Calculated properties

1. bare Co(0001), reaction CCTBA → Co2(CO)5(C6H10)* + CO* (CCTBA = dicobalt hexacarbonyl tert-butylacetylene), 1.47 nm² cell: rev-vdW-DF2//r2SCAN+rVV10 (remark: r2SCAN+rVV10 missed its lab check on barriers; from a constrained structure, not a true saddle) activation barrier relative to the adsorbed state 0.36 eV, ΔE‡ relative to the separated reactants -4.02 eV
2. amorphous Si3N4, surface groups: 4.3 NH2/nm² + 4.3 NH/nm², reaction N-H* + Ni(dmap)2 → N-Ni(dmap)* + Hdmap (Ni(dmap)2 = bis(1-dimethylamino-2-propoxo)nickel), slab cell with a surface area of 2.33 nm²: rev-vdW-DF2//r2SCAN+rVV10 (remark: r2SCAN+rVV10 missed its lab check on barriers; a lower, reacted state exists; a structure isn't fully relaxed; its edge-sharing tetrahedra may be unusually reactive; its electronic state is in doubt; one patch of a glass that a learned potential made; the slab has a lower form) activation barrier relative to the adsorbed state 1.18 eV
3. bare W(110) surface, reaction HfCp(OMe)3 → C8H13HfO3* + H* (by C-H scission; HfCp(OMe)3 = (cyclopentadienyl)trimethoxohafnium) at a full inhibitor layer of butanethiol (bound by BuSH → C4H9S* + ½ H2; 6.1 per nm²), surface cell area 1.48 nm², p = 10 Pa: transition-state theory on optB88-vdW//r2SCAN+rVV10 (remark: not checked against measurements; from a constrained structure, not a true saddle; the inhibitors move aside, over an unknown barrier; with estimated vibrations) Arrhenius activation energy for reaction from the adsorbed state (250 °C) 5.77 eV, log10 k_fwd (k_fwd in s⁻¹, adsorbed reactant) at 250 °C -48.5, base-10 logarithm of the reactive sticking coefficient, 250 °C -62.2
4. Si0.5Ge0.5(100)-(2×1) slab with one H adsorbed on each atom of the surface dimers, reaction MoOCl4 → MoOCl3* + Cl* (opening one of the surface's Si-Ge bonds), surface cell area 1.22 nm², p = 10 Pa: transition-state theory on rev-vdW-DF2//r2SCAN+rVV10 (remark: this method missed its lab check on sticking probabilities; a lower path may exist; a spin crossing wasn't calculated; a structure isn't fully relaxed; an electron probably moves on adsorption; its electronic state is in doubt; one random arrangement of the alloy; other bonds change too; the product can fall back, so it assumes a further step that takes 1 s; with estimated vibrations) log10 of the site-normalised net rate (s⁻¹) at 150 °C, parallel reactions not considered -6.3, log10 of the site-normalised net rate (s⁻¹) at 250 °C, parallel reactions not considered -7.7, log10 of the site-normalised net rate (s⁻¹) at 350 °C, parallel reactions not considered -8.7, log10 of the site-normalised net rate (s⁻¹) at 450 °C, parallel reactions not considered -9.4
5. a-Al2O3 slab with 7.2 surface OH per nm², H2 adsorbed on a full inhibitor layer of trimethoxy(phenyl)silane (bound by SiPh(OMe)3 + H* → SiC8H11O2* + CH4O; 1.8 per nm²), surface cell area 1.11 nm², p = 10 Pa: transition-state theory on optB88-vdW//r2SCAN+rVV10 (remark: r2SCAN+rVV10 missed its lab check on layers' densities and losses; one patch of a glass that a learned potential made; the slab has a lower form) base-10 logarithm of the equilibrium fractional coverage of the intact adsorbate at 250 °C, without reactions -8.2
6. (101) surface of α-cristobalite SiO2 at a coverage of 4.9 NH2 nm⁻², reaction Ru(tmm)(CO)3 → Ru(tmm)(CO)2* + CO (Ru(tmm)(CO)3 = tricarbonyl(trimethylenemethane)ruthenium), surface cell area 1.63 nm², p = 10 Pa: transition-state theory on r2SCAN+rVV10 (remark: this method missed its lab check on sticking probabilities; a lower path may exist; the slab has a lower form; the surface is metastable, as it has a lower form) log10 of the site-normalised net rate (s⁻¹) at 150 °C, parallel reactions not considered -13.0, log10 of the site-normalised net rate (s⁻¹) at 250 °C, parallel reactions not considered -10.5, log10 of the site-normalised net rate (s⁻¹) at 350 °C, parallel reactions not considered -8.8, log10 of the site-normalised net rate (s⁻¹) at 450 °C, parallel reactions not considered -7.5
7. bare Ru(0001) surface, reaction [C3H4F3S]* + Ru(EtCp)2 → EtCp* + [C3H4F3S]Ru(EtCp) (Ru(EtCp)2 = bis(ethylcyclopentadienyl)ruthenium) at a full inhibitor layer of CF3C2H4SH (bound by CF3C2H4SH → C3H4SF3* + ½ H2; 5.7 per nm²), surface cell area 1.57 nm², p = 10 Pa: transition-state theory on rev-vdW-DF2//r2SCAN+rVV10 (remark: not checked against measurements; an inhibitor lifts off the surface, over an unknown barrier; from a constrained structure, not a true saddle; includes a rearrangement of the surface; its electronic state is in doubt; the top may be a constrained point on the way into the layer; with estimated vibrations) log10 k_fwd (k_fwd in s⁻¹, adsorbed reactant) at 250 °C -58.1
8. bare TiN(100), reaction RuO4 → RuO3* + O* at a full inhibitor layer of diethyl sulfide (bound by Et2S → C2H5S* + C2H5*; 2.2 per nm²), less one molecule per cell,, 1.78 nm² cell, gas at 10 Pa: transition-state theory on r2SCAN+rVV10 (remark: not checked against measurements; from a constrained structure, not a true saddle; no saddle was found; other bonds change too; with estimated vibrations) log10 of the site-normalised net rate (s⁻¹) at 150 °C, parallel reactions not considered 4.3, log10 of the site-normalised net rate (s⁻¹) at 250 °C, parallel reactions not considered 4.3, log10 of the site-normalised net rate (s⁻¹) at 350 °C, parallel reactions not considered 4.2
9. OH-covered m-HfO2(-111) (terminal hydroxyls: 2.3 nm⁻², bridging hydroxyls: 2.3 nm⁻²), MoCl5 adsorbed on a full inhibitor layer of (dimethylamino)trimethylsilane (bound by SiMe3(NMe2) + H* → SiC3H9* + C2H7N; 3.1 per nm²), less one molecule per cell,, slab cell with a surface area of 1.31 nm²: HSE06-D3(BJ)//r2SCAN+rVV10 (remark: not checked against measurements; the reference layer relaxed to a lower form) molecular adsorption energy (negative if bound) -1.66 eV
10. bare Cu(111) surface, reaction C2H5S* → C2H4 + SH* at a full inhibitor layer of ethanethiol (bound by EtSH → C2H5S* + ½ H2; 6.1 per nm²), slab cell with a surface area of 1.48 nm²: optB88-vdW//r2SCAN+rVV10 (remark: r2SCAN+rVV10 missed its lab check on layers' densities and losses; a lower path may exist) Ea 1.63 eV
11. bare Pt(111), MoCl5 adsorbed on a full inhibitor layer of butylphosphonic acid (bound by BuPO3H2 → PC4H10O3* + ½ H2; 4.8 per nm²), 1.67 nm² cell: transition-state theory on optB88-vdW//r2SCAN+rVV10 (remark: not checked against measurements; with estimated vibrations) Arrhenius E_des for intact molecular desorption at 400 °C 0.98 eV, common logarithm of k_des in s⁻¹ for the molecularly adsorbed species leaving intact at 250 °C 8.7, common logarithm of k_des in s⁻¹ for the molecularly adsorbed species leaving intact at 400 °C 10.9, common logarithm of k_des in s⁻¹ for the molecularly adsorbed species leaving intact at 550 °C 12.2
12. amorphous MoO3 with 4.1 OH per nm² (a model of molybdenum's native oxide), H2 adsorbed on a full inhibitor layer of 3-hexyne (bound by hexyne + H* → C6H11*; 2.7 per nm²), 1.46 nm² cell: r2SCAN+rVV10 (remark: one patch of a glass that a learned potential made) μ_cell(after adsorption) − μ_cell(before adsorption), positive for the positive end outward -0.01 e Å, zero-point energy (ZPE) contribution to the adsorption energy 0.08 eV, harmonic ΔS of adsorption at 250 °C and 1 bar -92 J/(mol K)
13. bare Mo(110) surface, reaction Mo(PhEt)2 → Mo(PhEt)* + PhEt* (Mo(PhEt)2 = bis(ethylbenzene)molybdenum) at a full inhibitor layer of acetylacetone (enol) (bound by Hacac → C5H7O2* + ½ H2; 3.3 per nm²), less one molecule per cell,, surface cell area 1.54 nm², p = 10 Pa: transition-state theory on r2SCAN+rVV10 (remark: not checked against measurements; from a constrained structure, not a true saddle; the top may be a constrained point on the way into the layer; with estimated vibrations) log10 k_fwd (k_fwd in s⁻¹, adsorbed reactant) at 250 °C -13.5
14. hydroxylated monoclinic ZrO2(-111), with 4.5 bridging OH per nm², reaction O-H* + Ru(cymene)(chd) → O-Ru(cymene)(chd·H)* (Ru(cymene)(chd) = (1,3-cyclohexadiene)(p-cymene)ruthenium), 1.33 nm² cell, gas at 10 Pa: transition-state theory on optB88-vdW//r2SCAN+rVV10 (remark: r2SCAN+rVV10 missed its lab check on sticking probabilities; a lower path may exist; the saddle may be that of another motion; with estimated vibrations) log10 k_fwd (k_fwd in s⁻¹, adsorbed reactant) at 250 °C 4.3
15. clean distorted cubic-phase TaN(100), dicarbonyl(cyclopentadienyl)(ethyl)ruthenium adsorbed, slab cell with a surface area of 1.54 nm²: rev-vdW-DF2//r2SCAN+rVV10 (remark: not checked against measurements; a structure isn't fully relaxed; its electronic state is in doubt; the ideal slab's distortion is peculiar to this cell) molecular adsorption energy (negative if bound) -2.53 eV
16. hydroxylated rutile SnO2(110), with 4.7 terminal OH and 4.7 bridging OH per nm², reaction O-[C3H9Si]* + MoCl5 → O-MoCl4* + [C3H9Si]Cl at a full inhibitor layer of (dimethylamino)trimethylsilane (bound by SiMe3(NMe2) + H* → SiC3H9* + C2H7N; 2.3 per nm²), less one molecule per cell,, 1.29 nm² cell, gas at 10 Pa: transition-state theory on optB88-vdW//r2SCAN+rVV10 (remark: not checked against measurements; a higher saddle may lie on the way; an unconfirmed saddle; sensitive to the slab's thickness; with estimated vibrations) log10 of the site-normalised net rate (s⁻¹) at 250 °C, parallel reactions not considered -23.2, log10 of the site-normalised net rate (s⁻¹) at 400 °C, parallel reactions not considered -17.7, log10 of the site-normalised net rate (s⁻¹) at 550 °C, parallel reactions not considered -14.6
17. bare Ge(100), with buckled dimers (p(2×2)), Si2H6 adsorbed, 1.28 nm² cell: r2SCAN+rVV10 μ_cell(after adsorption) − μ_cell(before adsorption), positive for the positive end outward 0.24 e Å, zero-point energy (ZPE) contribution to the adsorption energy 0.01 eV, harmonic ΔS of adsorption at 250 °C and 1 bar -140 J/(mol K)
18. AlN(0001) with a mixed 3:1 NH2:NH3 termination, one group on every top Al atom, reaction N-H* + Si(nPr)(OMe)3 → N-Si(nPr)(OMe)2* + MeOH (Si(nPr)(OMe)3 = trimethoxy(propyl)silane), surface cell area 1.00 nm², p = 10 Pa: transition-state theory on optB88-vdW//r2SCAN+rVV10 (remark: r2SCAN+rVV10 missed its lab check on sticking probabilities; a higher saddle may lie on the way; an unconfirmed saddle; from a constrained structure, not a true saddle; the polar slab has an unscreened field) Arrhenius activation energy for reaction from the adsorbed state (250 °C) 2.04 eV, log10 k_fwd (k_fwd in s⁻¹, adsorbed reactant) at 250 °C -10.7, log10 of the backward rate constant (s⁻¹) at 250 °C 2.5, base-10 logarithm of the reactive sticking coefficient, 250 °C -20.3
19. dimerized Si(100)-(2×1) slab bearing one OH per dimer along one side of the row and one H per dimer along the other, MoCl5 adsorbed, surface cell area 1.18 nm², p = 10 Pa: transition-state theory on r2SCAN+rVV10 (remark: not checked against measurements; a lower, reacted state exists; includes a surface proton's move) base-10 logarithm of the equilibrium fractional coverage of the intact adsorbate at 250 °C, without reactions -0.1